Task: estimate the r2SCAN result for NbC (space group P6₃/mmc, no. 194).
Answer: D(E) averaged from about 0.4 eV below to about 0.4 eV above EF 0.450 states/eV per atom

Task: estimate the PBE result for CdMg3STe3 (space group Pmm2).
Answer: bulk modulus B 38 GPa

Task: estimate the PBE result for neutral Sn on the Ge site in SnGeO₄ (space group I-4m2, no. 119) (30-atom cell).
Answer: computed max. energy gap near EF 1.199 eV and computed electronic gap between occupied and empty levels 1.199 eV

Task: estimate the PBE+D2 result for a (0001) slab of FeCo₂ (space group P-3m1, no. 164) (6.1 Å film).
Answer: D(E) averaged from about 0.2 eV below to about 0.2 eV above EF 1.075 states/eV per atom, spin polarisation in the vicinity of the Fermi level -63.02 % and maximum atom-resolved spin moment 2.426 Bohr magnetons